compound & system & theory & remark & smallest-magnitude principal value of the ⁶¹Ni hyperfine tensor [MHz] & intermediate-magnitude principal value of the ⁶¹Ni hyperfine tensor [MHz] & principal component of A(⁶¹Ni) with the largest absolute value [MHz] & ⁶¹Ni core-polarisation contact hyperfine term [MHz] \\
\hline
rutile SnO₂ & nickel substituting for tin, charge -2, spin 1, about D2h symmetry, nucleus: Ni with 6 O at 2.08 to 2.09 Å, part of the defect and with the most spin & HSE06 hybrid DFT & transition-metal guests' couplings missed their lab check; much of the isotropic part may be the PAW potential's error; the orbital term is left out, and may be large & 65.7 & 74.0 & 80.3 & 88.6 \\